polar orthorhombic (Pca21) HfO2 with Mg on 6.25% of the cation sites and W on 6.25% of the cation sites, stress-free, one quasi-random Hf28Mg2W2O64 cell | r2SCAN+rVV10 | mean Born effective charge on Mg atoms: 2.36 e | mean Born effective charge on Hf atoms: 5.22 e | mean Born effective charge on W atoms: 6.58 e | mean Born effective charge on O atoms: -2.56 e
polar orthorhombic (Pca21) HfO2 with Mg on 6.25% of the cation sites and compensating vacancies on 3.12% of the O sites, (001) film at -2% biaxial strain, one quasi-random Hf30Mg2O62 cell | r2SCAN+rVV10 | mean Born effective charge on Mg atoms: 2.25 e | mean Born effective charge on Hf atoms: 5.15 e | mean Born effective charge on O atoms: -2.56 e